| Compound | System | Functional | Remark | Thermodynamic threshold (T = 0 K) [eV] |
|---|---|---|---|---|
| gas-phase dissociative electron attachment e⁻ + RhCp(NCMe) → Rh(NCMe) + Cp⁻ | NCMe: acetonitrile | ωB97M-V//ωB97X-D3(BJ) | not checked against measurements | 1.23 |
| gas-phase dissociative electron attachment e⁻ + SH(OEt) → SH⁻ + OEt | - | B2GP-PLYP-D3(BJ)//ωB97X-D3(BJ) | not checked against measurements; a structure keeps a stray imaginary mode | 0.29 |
| gas-phase dissociative electron attachment e⁻ + InMe2(OH) → InMe2 + OH⁻ | - | r2SCAN-D4//ωB97X-D3(BJ) | not checked against measurements | 2.24 |
| gas-phase ion-pair formation e⁻ + GeMe2(NH2) → GeMe(NH2)⁺ + CH3⁻ + e⁻ | - | B2GP-PLYP-D3(BJ)//ωB97X-D3(BJ) | not checked against measurements | 9.62 |